First-principles data

formula; system; theory; remark; EB(F 1s) (adsorbate-free surface E_vac = 0, calibrated to one experimental line) [eV]
bare monoclinic HfO2(001); "F atom (bonded to 2 Hf of the surface; one of 2 alike) of reacted XeF2 (split into Xe (on Hf) and 2 × F (on Hf)), coverage 0.95 per nm²"; r2SCAN ΔSCF on r2SCAN+rVV10 geometries; "its lab check passed, but had no case like this; the surface is metastable, as it has a lower form; other products may be lower"; 690.35